First-principles data

With PBEsol ΔSCF on HSE06 geometries, we obtain for an O atom (bonded to 1 Si at 1.61 Å and 1 As at 1.77 Å with an angle of 150°; bonded to the added As; 1.9 Å into the amorphous SiO2 from the interface) at a Si dangling bond (backed by two O and one Si) with As in place of the Si (charge 0; 1.5 Å into the amorphous SiO2 from the interface) in a stack of Si(110)–SiO2 interface (remark: atoms' shifts narrowly missed their lab check; one small model of the interface) an O 1s binding energy shift with respect to the same atom without the defect of -0.55 eV, an initial-state part of the defect-induced O 1s BE shift (same atom, with vs. without the defect) of 0.03 eV and a final-state term of ΔE_B(O 1s) relative to the same atom in the defect-free model of -0.58 eV.